First-principles data

Calculations on AlB2-type BaGa2 in P6/mmm with r²SCAN+rVV10 yield a calculated band-gap energy of 0.0 eV.

Calculations on orthorhombic Co3 Er1 Fe2 in #65 with r2SCAN meta-GGA (remark: 4f moments left out) yield a net magnetization of 1.7 μB per atom.

With r²SCAN+rVV10, we obtain for cryolite-type Na3InF6 a net magnetization of 0.0 μB per atom.

Calculations on a TlSe-type InGaSe2(110) slab with r²SCAN+rVV10 yield a γ_surf of 0.3 J m-2.

Calculations on trigonal Al2 S4 V1 in #164 with r²SCAN+rVV10 yield a calculated band-gap energy of 1.0 eV.

Calculations on Ga2SeS in P-3m1 with a photovoltaic cell's simulation (drift-diffusion, with HSE06's gap and AMSET on r²SCAN's bands) yield a power conversion efficiency under 405 nm laser illumination of 40.0 %, a FF (laser, λ = 405 nm) of 83 %, an Isc per watt of incident laser power at 405 nm of 312 mA/W and a Voc under 405 nm laser irradiation of 1.55 V.

With r²SCAN+rVV10, we obtain for orthorhombic Cl3 Li1 Rb2 in #63 a cell volume per atom of 27 Å³/atom.

Calculations on monoclinic K1 Mn1 O6 W1 Y1 in #4 with r2SCAN meta-GGA yield a shear modulus of 53 GPa and a Young's modulus of 138 GPa.

Calculations on monoclinic Cr1 N2 Sr1 in #14 with PBE0 yield a net magnetization of 0.0 μB per atom.

With r2SCAN meta-GGA, we obtain for a B-Ta2O5(100) slab a γ_surf of 1.0 J m-2.

With HSE06 hybrid DFT, we obtain for orthorhombic Ba1 Ge2 O5 in #64 a calculated minimum direct band gap of 3.91 eV.

With r²SCAN+U, we obtain for triclinic Mg1 Mn1 Ni1 O12 Ti4 Zn1 in #1 a calculated density of 4.68 g/cm3 and an energy above the convex hull of competing phases of 12 meV per atom.